Calculated properties

compound	space group	case	theory	remark	result
alpha-quartz SiO2	-	H-vacancy pair (H_i–v_Si), spin-polarized, total moment 1 μB at charge state -2 and 0 μB at charge state -3, not the lowest-energy structure but a metastable one at charge state -2	DFT (r2SCAN)	one charge is never the lowest (negative U); an unsure charge correction	offset ΔQ of the potential energy curve minima for charge states -2 and -3 1.90 amu^½ Å; maximum ionic displacement between the -2 and -3 charge states 0.20 angstrom
m-HfO2	-	Mg-C pair (Mg_Hf–C_O), charge +1, spin 1/2, on the O site with 3 Hf at a mean 2.08 Å, about C1 symmetry, nucleus: Hf with 6 O at 2.03 to 2.23 Å and 1 C at 2.40 Å, 2.4 Å from the atom with the most spin	DD-PBE0 on HSE06 geometries	the isotropic part lacks core polarization	isotropic hyperfine coupling constant of ¹⁷⁷Hf 70.2 MHz; ¹⁷⁷Hf anisotropic hyperfine parameter b (A∥ = a + 2b) 6.01 MHz
Cd–Te bond oxidation in Cd(OH)(H2O)2-TeH (CdTe cluster model) by aqueous H2O2	-	multistep oxidation in 1 M etchant with 3 extra explicit solvent waters	ωB97M-V/C-PCM//B3LYP-D4	this method missed its lab check; B3LYP-D4 and ωB97M-V disagree, so the saddle may be misplaced; probably too high, as this functional overestimates saddles with a long O-O bond; the metal has fewer neighbors than in many solids, so may react far more easily than its film; the metal may hold too few waters; ωB97M-V's barriers on metals are below measured ones	Gibbs free energy of activation ΔG‡ at 25 °C for the greatest climb from the reactants or any previously reached minimum (whether or not on the path) 100.0 kJ mol⁻¹; log10 of the Eyring rate constant per bond (s⁻¹) at 25 °C and 1 M etchant -4.7
Cr-substituted Pbca Hf0.5Zr0.5O2 (antipolar orthorhombic), Cr/(all cations) = 12.5%, compensating O vacancy site fraction = 3.12%	-	unstressed, disorder represented by a single Hf14Zr14Cr4O62 quasirandom cell	DFT (LDA)	not checked against measurements	pseudocubic short-axis length 4.959 angstrom; intermediate pseudo-cubic cell parameter 4.980 angstrom; longest pseudocubic lattice constant 5.138 angstrom
rock salt AlN with Be on 16.7% of the cation sites and Sn on 16.7% of the cation sites	-	stress-free, one quasi-random Al32Be8Sn8N48 cell	r²SCAN+rVV10	this method missed its lab check	energy referenced to the wurtzite polymorph 419.3 meV per formula unit
a-Ga-Zn-O (cation ratio Ga:Zn = 1:1)	-	Zn atom (bonded to 4 O at 1.85 to 2.14 Å), quenched sample no. 7, free of defects	HSE06 on r²SCAN geometries	such values missed their lab check; a learned potential made the glass	⁶⁷Zn quadrupolar coupling constant C_Q 37.9 MHz
MoSi2(110) surface step CH3CH2CH2(a) → CH3CH2CH(a) + H(a) (tetragonal phase, Mo/Si-terminated)	-	-	rev-vdW-DF2	this method missed its lab check	intrinsic activation energy of the surface step, from the adsorbed reactant 0.59 eV
wurtzite AlN	-	H-B pair (H_i–B_Al), spin-polarized, total moment 1 μB at charge state 0 and 0 μB at charge state -1, not the lowest-energy structure but a metastable one at charge state -1	DD-r²SCAN	one charge is never the lowest (negative U); such values missed their lab check	vertical optical transition energy for electron ionization at q = -1 2.57 eV; classical (Franck-Condon) emission energy for radiative hole capture at charge -1 4.08 eV
HfZrO4	Pc	H-vacancy pair (H_i–v_O), O position, neighbour shell 1 Hf + 2 Zr averaging 2.11 Å, spin moment 0 μB at q = +1, 1 μB at q = 0	HSE06 + one-dimensional multiphonon theory	one charge is never the lowest (negative U); from an extrapolated curve; near or past the s-wave limit, so it only shows fast capture; such values missed their lab check badly, and real capture can be far faster	direct MPE electron capture cross section at 300 K (initial charge +1) 1.8e-13 cm²; direct MPE electron capture cross section at 150 K (initial charge +1) 3.9e-13 cm²; direct MPE electron capture cross section at 450 K (initial charge +1) 1.1e-13 cm²; electron capture coefficient Cn at 300 K by direct multiphonon capture, initial charge state +1 1.5e-06 cm³/s; Eσ for electron capture near 300 K, initial charge state q = +1 -0.03 eV
pre-reactive complex for gas-phase ligand exchange between WBr5 and TiCl4 to form WBr4Cl and TiBrCl3	-	spin doublet	PBE0-D3(BJ)//ωB97X-D3(BJ)	not checked against measurements; strong spin-orbit coupling is left out	relative enthalpy ΔH at 298 K (isolated reactants taken as zero) -18.3 kJ mol⁻¹
bare GaN(10-10)	-	ordered monolayer of the sulfonic acid C10H5F17O3S (R-SO3H → RSO3* + H*, R = 1H,1H,2H,2H-perfluorodecyl, H* on a surface anion), 3.04 molecules per nm², 1 per cell	BEEF-vdW on rev-vdW-DF2 geometries	not checked against measurements	ΔE_rxn per molecule (vs uncoated surface + gas, negative if favourable) -4.49 eV
interstitial H in amorphous In-W oxide (In:W = 14:1)	-	mean over sites	HSE06 (relaxed in HSE06)	a learned potential made the glass; probably too shallow; leaves out levels buried in the valence band, so may be too shallow	EKS(H, occupied) − EC at charge state -1 -1.95 eV
diamond-cubic Ge	Fd-3m	Sb–vacancy pair (E center) (v_Ge–Sb_Ge), at the measured lattice, charge -2, spin 1/2, about Cs symmetry, nucleus: Ge with 4 Ge at 2.46 to 2.52 Å, 4.46 Å from the atom with the most spin, mean of 2 alike	PBEsol on HSE06 geometries	probably depends on the cell's size; the isotropic part lacks core polarization	isotropic ⁷³Ge hyperfine constant -3.97 MHz; uniaxial part (A∥ − A_iso)/2 of the Ge-73 hyperfine tensor -0.73 MHz
a 3-layer stack of BN in Ab Ca Ab stacking	-	sites lettered from the bottom, anions in capitals	optB86b-vdW	not checked against measurements; this method probably binds layers somewhat too strongly	interlayer binding energy per interface 24.99 meV/Å^2
clean α-Al2O3(1-102)	-	surface O atom (bonded to H and 3 Al; donating an H bond to S; 0.1 Å above the adsorbate-free surface's top heavy atom) beside reacted EtSH (split into C2H5S (on Al) and H (on O)), surface coverage 0.82 nm⁻²	HSE06 ΔSCF on r²SCAN+rVV10 geometries	its lab check passed, but had no case like this; other products may be lower	O 1s BE (vs. E_vac of the adsorbate-free surface, one-point calibration to experiment) 537.31 eV; O 1s chemical shift referenced to the substrate's own O 1s line 1.41 eV
gas-phase proton-transfer reaction SiH(CH3)3 + HBr → SiHBr(CH3)2 + CH4	-	-	ωB97X-D3(BJ)	-	Si–C interatomic distance for the bond that reacts in the first reactant 1.87 angstrom; Si-C Mayer BO (reacting bond, reactant 1) 1.11; first reactant's Hirshfeld charge on silicon 0.36 e; d(H–Br) of the reacting bond in the second reactant 1.42 angstrom; MBO(H–Br) for the reacting bond in the second reactant 0.99
the reaction RhCp(CO)2* → Rh(cyclo[CCHCHCHCH])(CO)2* + H* on Rh(100)	-	-	r²SCAN+rVV10//rev-vdW-DF2	this method puts whole depositions too far uphill; an adsorbate's ring lies on the surface, and has nearly left its metal	ΔE_rxn (species adsorbed separately) -0.66 eV
sublimation Cd2(C7H14NS2)4(s) → Cd2(C7H14NS2)4(g) (C7H14NS2 has SMILES CC(C)N(C(=S)[S-])C(C)C)	-	molecular crystal, space group P21/c, Z = 2 in the primitive cell	rev-vdW-DF2	this method missed its lab check on differences between like compounds; probably too high, as the crystal has no thermal expansion or disorder	entropy of sublimation at 298 K and 1 bar 318 J/(mol K)
diffusion of the interstitial H along the Σ5 (310)[001] symmetric tilt grain boundary in diamond-cubic Si	-	in the -1 charge state	DFT-PBEsol	not checked against measurements; no finite-size charge correction; a filled level lies in the conduction band, so the defect's own charge may not be the cell's	migration activation energy Ea,m parallel to [1-30] 0.84 eV; migration barrier along the easiest direction, referenced to bulk 0.06 eV
N_As near the Al2O3/As-terminated In0.5Ga0.5As(001) interface	-	at a depth of 3.8 Å in In0.5Ga0.5As, measured from interface 1 between its upper As-terminated (001) face and Al2O3	HISS	one site in one model; shallow levels aren't counted	charge state stable throughout the band gap of In0.5Ga0.5As 0.00 e
reaction 11/3 Ni2Al3(s) + Ni(tmeda)Cl2(g) → 25/3 NiAl(s) + 2 AlN(s) + 2 C(s) + 1/3 [AlCl3]2(g) + 4 CH4(g)	-	tmeda: tetramethylethylenediamine	optB88-vdW//rev-vdW-DF2	this method missed its lab check, putting depositions too far uphill	ZPE-uncorrected reaction energy (electronic energies only) -9.76 eV; ΔrG at 200 °C, pi = 1 bar for every gas -12.56 eV; ΔrG at 300 °C, pi = 1 bar for every gas -13.05 eV; ΔrG at 400 °C, pi = 1 bar for every gas -13.54 eV
Ru(0001) (clean)	-	band of the rock of CH3 bonded to N (mixed with the antisymmetric N-C stretch of CH3 bonded to N; the 2nd highest in wavenumber of 4 such; 13 modes per cell) at the reacting site after the step Ta(NMe2)5 → Ta(NMe2)4* + NMe2*, 1.0 nm² surface cell	rev-vdW-DF2	such values missed their lab check in r2SCAN+rVV10; the product may have lower forms	ω_harm (intensity-weighted mean) 1070 cm⁻¹
a-Ga-Zn-O (cation ratio Ga:Zn = 1:5)	-	Ga atom (neighbours O at 1.81, 1.82, 1.86 and 1.88 Å; nearest metal Zn at 2.87 Å; 4.73 Å from the defect) at an O vacancy holding one H (charge 0; as H on metal; the missing O was bonded to 1 Ga and 2 Zn; nearest metals Ga at 1.8 Å, Zn at 1.9 Å, Zn at 1.9 Å, Zn at 3.2 Å and Zn at 3.3 Å)	DFT (r2SCAN)	a learned potential made the glass; it may ionize in a larger cell; this form is never the stable one in HSE06	s-like net spin within the atom's PAW radius 0.002 electrons; p-electron spin moment of the atom within its PAW sphere 0.001 electrons; net spin of d character in the atom's projector augmented-wave sphere 0.001 electrons
gas-phase proton-transfer reaction Rh(NH2)3F3 + NH3 → Rh(NH2)4F2 + HF	-	-	ωB97X-D3(BJ)	-	d(H–N) of the reacting bond in the second reactant 1.01 angstrom; MBO(H–N) for the reacting bond in the second reactant 1.00